{"formula": "amorphous SiO2 with 4.1 OH per nm²", "case": "reaction O-H* + O-Y(MeCp)2* → (O)2Y(MeCp)* + MeCpH (later ligand exchange; following O-H* + Y(MeCp)3 → O-Y(MeCp)2* + MeCpH; the grafted Y is bonded to one O and one OH of the surface), 1.45 nm² cell", "xc": "HSE06-D3(BJ)//r²SCAN+rVV10", "remark": "r2SCAN+rVV10 missed its lab check on barriers; one patch of a glass that a learned potential made; the path ends above the lowest product, and the step's own rise may be far lower", "effective barrier with desorption included (largest climb from any state to a later one along the reaction path) [eV]": 1.96}
{"formula": "CuAu-ordered GaAlAs2", "case": "iron-on-aluminum substitution (Fe_Al), an ordered alloy", "xc": "DFT (r2SCAN)", "number of singly occupied orbitals in the 0 charge state": 5, "number of singly occupied orbitals in the -1 charge state": 4, "Fe site-projected magnetic moment inside the PAW augmentation sphere, defect charge 0 [μ_B]": 3.58, "Fe site-projected magnetic moment inside the PAW augmentation sphere, defect charge -1 [μ_B]": 3.27}
{"formula": "monoclinic HfO2", "case": "barium-on-hafnium substitution (Ba_Hf), charge -1, spin 1/2, about C1 symmetry, nucleus: Hf with 7 O at 2.02 to 2.32 Å, 2.12 Å from the atom with the most spin", "xc": "PBEsol on HSE06 geometries", "remark": "this charge is never the stable one; the isotropic part lacks core polarization", "¹⁷⁷Hf Fermi contact hyperfine interaction [MHz]": -6.23, "¹⁷⁷Hf anisotropic hyperfine parameter b (A∥ = a + 2b) [MHz]": 1.56}
{"formula": "wurtzite AlN", "case": "palladium-on-aluminum substitution (Pd_Al), charge -1, spin 1, about Cs symmetry, nucleus: Al with 4 N at 1.84 to 1.90 Å, 3.17 Å from the atom with the most spin, mean of 2 alike", "xc": "hybrid DFT (HSE06)", "²⁷Al CQ [MHz]": -4.78, "asymmetry of the EFG tensor": 0.26, "net spin within the atom's Voronoi cell [electrons]": 0.004, "local s-channel spin population (PAW-sphere projection) [electrons]": -0.001, "local p-channel spin population (PAW-sphere projection) [electrons]": -0.001, "atomic d spin population ρd (PAW sphere) [electrons]": 0.003}
{"formula": "hydroxylated α-Al2O3(0001) with 15.3 bridging OH per nm²", "case": "reaction O-Ta(NtBu)(NEt2)2* + H2O → O-Ta(NtBu)(NEt2)(OH)* + HNEt2 (co-reactant's ligand exchange; following O-H* + Ta(NtBu)(NEt2)3 → O-Ta(NtBu)(NEt2)2* + HNEt2; the grafted Ta is bonded to one O and two OH of the surface), 1.37 nm² cell", "xc": "r²SCAN+rVV10", "new Ta-O bond length in the product [Å]": 1.95}
{"formula": "amorphous Ga-Zn oxide (Ga:Zn = 2:1)", "case": "O atom (bonded to 3 Ga; 2.49 Å from the defect) at an O vacancy with one H 2.0 Å away (charge -1; as H on metal; the missing O was bonded to 2 Ga and 2 Zn; the metals nearest to the vacant site are Ga at 1.5 Å, Zn at 1.6 Å, Ga at 2.0 Å, Zn at 2.7 Å and Zn at 2.8 Å)", "xc": "DFT (r2SCAN)", "remark": "such values missed their lab check; a learned potential made the glass; metals trap two of the electrons; the sign means little, as η is near 1", "oxygen-17 quadrupolar coupling C_Q [MHz]": -6.13, "asymmetry ηQ of the quadrupole coupling tensor": 0.94}
{"formula": "a-GaZnO (Ga:Zn = 5:1)", "case": "O atom (bonded to 2 Ga and 1 Zn at 1.82 to 1.91 Å), defect-free, quenched sample 5", "xc": "LAK on r²SCAN geometries", "remark": "such values missed their lab check; a learned potential made the glass", "oxygen-17 quadrupolar coupling C_Q [MHz]": 4.93}
{"formula": "2H-WS2", "sg": "P63/mmc", "case": "complex of interstitial hydrogen and a nitrogen-on-sulfur substitution (H_i–N_S), 2H polytype, at the measured lattice, charge 0, C3v symmetry, atom: the defect's H, with 1 N as neighbours", "xc": "DFT (r2SCAN)", "largest principal self-force constant with all other atoms frozen [eV/Å²]": 41.5, "intermediate principal value of the onsite force-constant tensor Φii (all other atoms clamped) [eV/Å²]": 2.85, "on-site IFC (softest axis, other atoms fixed) [eV/Å²]": 2.81, "decrease in harmonic zero-point energy on replacing hydrogen with deuterium [meV]": 90}
{"formula": "gaseous P(iPr)3", "case": "name: triisopropylphosphine", "xc": "B2GP-PLYP-D3(BJ)//ωB97X-D3(BJ)", "remark": "not checked against measurements", "adiabatic ionization energy (AIE) [eV]": 7.15}
{"formula": "HfZrO4", "sg": "Pc", "case": "C on O's site next to La on Zr's site, polar orthorhombic phase, Hf and Zr in alternate (001) planes, charge -1, at a 4-fold site of O, C1 symmetry", "xc": "DFT (r2SCAN)", "length of the defect's C-O bond [Å]": 1.563, "total magnetic moment (spin contribution) [μ_B]": 0}
{"formula": "4H-SiC", "case": "complex of a carbon interstitial and antisite silicon on the carbon sublattice (C_i–Si_C), in its lowest form at each charge", "xc": "DD-r²SCAN", "remark": "not checked against measurements", "V_rel (q = 0) [Å3]": 23.5, "slope of the defect formation energy versus biaxial strain in the (001) plane (tensile positive) for charge state 0 [meV/%]": -860, "rate of change of the formation energy with uniaxial-stress tensile strain along [100], q = 0, lowest value over orientations [meV/%]": -422, "rate of change of the formation energy with uniaxial-stress tensile strain along [100], q = 0, highest value over orientations [meV/%]": -192}
{"formula": "the reaction Hacac* → acac* + H* on Ir(100)", "case": "Hacac: acetylacetone (enol), acac: acetylacetonate", "xc": "optB88-vdW//rev-vdW-DF2", "remark": "not checked against measurements", "ΔE_rxn (species adsorbed separately) [eV]": -0.12}
{"formula": "one O atom on free-standing monolayer h-BN with a four-atom hole (one N and its three neighbours)", "case": "at its deepest site", "xc": "rev-vdW-DF2 on r²SCAN+rVV10 geometries", "remark": "bonds of the sheet break open", "net spin magnetic moment μs [μ_B]": 1.87}
{"formula": "a shorted capacitor of polar (Pca21) Hf0.5Zr0.5O2 (001) between O-ended RuO2(100) electrodes", "case": "8 cation planes thick, ordered alloy, rutile RuO2 strained to fit the film, abrupt single-domain model, polarization counted from cubic fluorite, with 1/2 N added for each outermost cation at its top interface, polarized toward the top interface", "xc": "LDA on r²SCAN+rVV10 geometries", "remark": "not checked against measurements; an energy is sensitive to spin; the reference film became distorted at an interface; includes any change in the interface's reconstruction", "uncorrected N incorporation energy at the stoichiometric interface, referenced to N2 at 0 K [eV per N added]": 0.92}
{"formula": "a-InZnO (In:Zn = 5:1)", "case": "H atom (neighbours In at 1.86 Å (which has 4 O), In at 2.04 Å (5 O); nearest O at 2.61 and 2.65 Å) at an O vacancy holding two H (charge +2; as one H on metal and a hydroxyl; the missing O was bonded to 3 In; nearest metals In at 2.0 Å, In at 2.1 Å, In at 2.3 Å, Zn at 3.4 Å and In at 3.6 Å)", "xc": "LAK on r²SCAN geometries", "remark": "such values missed their lab check, which had only other elements; a learned potential made the glass", "C_Q(²H) [MHz]": 0.064, "asymmetry ηQ of the quadrupole coupling tensor": 0.11}
{"formula": "thermal ALD of Ru on Ru(10-15) using sequential pulses of Ru(DMBD)(CO)3, O3 and H2", "case": "doses: 10 Pa for 2 s then 100 Pa for 10 s then 100 Pa for 10 s, with 5 s purges, dmbd: 2,3-dimethylbutadiene", "xc": "a mean-field microkinetic model on RPBE//rev-vdW-DF2 (worse than guessing on published processes)", "remark": "this model missed its lab check; every site acts as a step edge in the model; the precursor already loosens a ligand as it lands; the model has no sink for the precursor's carbon, so any that stays limits growth; self-limited growth", "net Ru atom uptake per ALD cycle at 100 °C [atoms/nm²]": 26, "net Ru atom uptake per ALD cycle at 200 °C [atoms/nm²]": 5.8}
{"formula": "a bilayer of GaSe-type Ga2SSe (Se-Ga-Ga-S from the bottom) on ZrS2 with its upper layer shifted 5/6 of the cell's long diagonal from AbC CaaC stacking", "case": "sites lettered from the bottom, anions in capitals, strained to a common lattice, AbC AbbA is at 1/3", "xc": "r²SCAN+rVV10", "remark": "not checked against measurements", "energy relative to AbC AbbA stacking [meV per unit cell]": 45.21, "vertical separation between the closest atomic planes of neighboring layers [Å]": 3.487, "potential step (top vacuum minus bottom vacuum) [mV]": -106.4}
{"formula": "LaAlO3 in non-crystalline form", "case": "one N2 molecule, at one cell's bottleneck, centred 1.44 Å from the nearest atom of the undisturbed glass, closest contact N to O 2.56 Å", "xc": "r²SCAN+rVV10", "remark": "not checked against measurements; a learned potential made the glass; bonds of the glass change; what the saddle joins is unconfirmed; the barrier is only a lower bound for its path; a lower path may be missing; the top is approximate, as no saddle converged", "activation energy for permeation, from the gas phase to the top of the easiest path through the glass [eV]": 2.78, "ZPE-corrected minus uncorrected permeation barrier [eV]": 0.05}
{"formula": "β-ZrF4(100) with one extra ZrF4 unit", "case": "reaction Zr* + F* + iPrOH(g) → Zr(OiPr)* + HF(g) at the added Zr atom (originally bonded to 6 F), 1.54 nm² cell", "xc": "rev-vdW-DF2//r²SCAN+rVV10", "remark": "not checked against measurements", "ligand uptake energy (negative = exothermic) [eV]": 0.10}
{"formula": "gaseous MoF5(NHMe)", "case": "name: pentafluoro(methylamido)molybdenum", "xc": "binary-encounter-Bethe (BEB) theory on G0W0 levels//ωB97X-D3(BJ)", "remark": "not checked against measurements", "total ionisation cross section σ_ion for 100 eV electrons [Å²]": 15.1, "total ionisation cross section σ_ion for 200 eV electrons [Å²]": 13.5, "total ionisation cross section σ_ion for 500 eV electrons [Å²]": 8.75, "total ionisation cross section σ_ion for 1000 eV electrons [Å²]": 5.52}
{"formula": "β-Si3N4", "sg": "P63/m", "case": "Se on N's site, charge +2, spin 1/2, on the N site with 3 Si at a mean 1.73 Å, about C3h symmetry, nucleus: Si with 3 N at 1.68 to 1.69 Å and 1 Se at 2.25 Å, 2.25 Å from the atom with the most spin, mean of 3 alike", "xc": "hybrid DFT (HSE06)", "remark": "the isotropic part lacks core polarization", "²⁹Si A-tensor principal component of least magnitude [MHz]": 8.54, "middle principal silicon-29 HFC value by magnitude [MHz]": 8.83, "²⁹Si principal hyperfine coupling constant of largest magnitude [MHz]": 10.1}
{"formula": "lone Zr adatom at a step of W(110) whose edge runs along a close-packed row", "xc": "transition-state theory on RPBE with r²SCAN+rVV10's prefactor", "remark": "the same calculation in r2SCAN+rVV10 missed its lab check on barriers; the prefactor is assumed, and may be tenfold off", "single-path rate of adatom descent at the step via atomic exchange at 25 °C [s⁻¹]": 1.1e-15, "single-path rate of adatom descent at the step via atomic exchange at 100 °C [s⁻¹]": 3.3e-10, "single-path rate of adatom descent at the step via atomic exchange at 250 °C [s⁻¹]": 0.00057, "single-path rate of adatom descent at the step via atomic exchange at 400 °C [s⁻¹]": 1.6}
{"formula": "SiH3 adsorbed on Si-terminated tetragonal MoSi2(112) precovered with 3.6 (Cp) per nm²", "case": "1.65 nm² cell", "xc": "optB88-vdW//rev-vdW-DF2", "remark": "the same calculation in rev-vdW-DF2 missed its lab check on clean surfaces; the layer rearranges into a higher form than its reference, and a lower one may exist; the search may have missed a lower arrangement of the layer", "formation energy referenced to gas-phase SiH4 and H2 [eV]": -0.16}
{"formula": "the reaction Ni(CH2CHCH2)2* → Ni(CH2CHCH2)(CH2CHCH)* + H* on Si-terminated NiSi2(111) precovered with 5.2 CH2CHCH2 per nm²", "case": "1.15 nm² cell", "xc": "optB88-vdW//rev-vdW-DF2", "remark": "the same calculation in rev-vdW-DF2 missed its lab check on clean surfaces' barriers; the surface itself rearranges; it may split as it lands; the layer has a lower arrangement that the search missed; the layer rearranges into a higher form than its reference, and a lower one may exist; the search may have missed a lower arrangement of the layer", "activation barrier relative to the adsorbed reactant [eV]": 1.88}
{"formula": "gaseous Ir(EtCp)", "case": "name: (ethylcyclopentadienyl)iridium", "xc": "G0W0@ωB97X-D3(BJ)//ωB97X-D3(BJ)", "remark": "not checked against measurements", "electron binding energy of occupied level 7, numbered downward from the highest with degenerate levels taken together [eV]": 8.2, "electron binding energy of occupied level 8, numbered downward from the highest with degenerate levels taken together [eV]": 8.4, "electron binding energy of occupied level 9, numbered downward from the highest with degenerate levels taken together [eV]": 9.6, "electron binding energy of occupied level 10, numbered downward from the highest with degenerate levels taken together [eV]": 10.2, "electron binding energy of occupied level 11, numbered downward from the highest with degenerate levels taken together [eV]": 10.5, "electron binding energy of occupied level 12, numbered downward from the highest with degenerate levels taken together [eV]": 12.3}
{"formula": "hexagonal La2O3", "case": "complex of interstitial hydrogen and an yttrium-on-lanthanum substitution (H_i–Y_La), charge 0, spin 1/2, about Cs symmetry, nucleus: O with 1 Y at 2.24 Å, 3 La at 2.38 to 2.46 Å and 1 H at 2.56 Å, 2.56 Å from the atom with the most spin", "xc": "PBEsol on HSE06 geometries", "remark": "this charge is never the stable one", "a_iso(¹⁷O) [MHz]": -5.81, "uniaxial hyperfine constant b of the oxygen-17 nucleus (A∥ = a + 2b) [MHz]": -7.01, "¹⁷O CQ [MHz]": -0.47, "net spin within the atom's Voronoi cell [electrons]": 0.043}
{"formula": "fluorinated bixbyite Y2O3(111), with 3.1 bridging F per nm²", "case": "O atom (in C5H7O2; bonded to C, and to 2 Y of the surface) of reacted acetylacetone (enol) (split into C5H7O2 (on Y) and H (on O)), coverage 0.52 per nm²", "xc": "r²SCAN+rVV10", "remark": "other products may be lower", "r(O-C) [Å]": 1.29, "shortest O–Y bond length to the surface [Å]": 2.55, "longest O–Y(surf) bond length [Å]": 2.59, "vertical position with respect to the top non-H surface atom prior to adsorption [Å]": 0.1}
{"formula": "the aqueous cleavage of the Si-O bond of Si(OSi(OH)3)2F-OSi(OH)3 (a cluster model of SiO2) by OH⁻", "case": "3 further explicit waters, etchant at 1 mol/L, associative path", "xc": "ωB97M-V/C-PCM//B3LYP-D4", "remark": "this method missed its lab check; the change with temperature is unreliable; rough, as its top isn't a saddle", "per-bond log10 TST rate (rate in s⁻¹) for 1 M etchant at T = 80 °C": 4.3}
{"formula": "the reaction SiCH3* → CH3* + Si* on Co/Si-terminated CoSi2(110)", "xc": "optB88-vdW//rev-vdW-DF2", "remark": "the same calculation in rev-vdW-DF2 missed its lab check", "activation barrier relative to the adsorbed reactant [eV]": 1.44}
{"formula": "Ta2N", "sg": "P-31m", "case": "one He atom captured by the Ta monovacancy", "xc": "PBEsol on rescaled r²SCAN geometries", "remark": "not checked against measurements", "log₁₀ cv for 50% He trapping at 100 °C (cv in vacancies per host atom)": -49.2, "log₁₀ cv for 50% He trapping at 400 °C (cv in vacancies per host atom)": -27.3, "log₁₀ cv for 50% He trapping at 800 °C (cv in vacancies per host atom)": -17.1}
{"formula": "Rh", "sg": "Fm-3m", "case": "Be dissolved", "xc": "DFT (r2SCAN)", "remark": "this method missed its lab check on differences between solutes", "equilibrium activation enthalpy of vacancy-assisted diffusion, with its most stable site as the zero of energy [eV]": 3.03}
{"formula": "Al/Ru-terminated RuAl(110) with adsorbed CHC(C)O", "xc": "RPBE//rev-vdW-DF2", "remark": "the same calculation in rev-vdW-DF2 missed its lab check", "formation energy relative to CH4(g), H2O(g) and H2(g) [eV]": 5.35}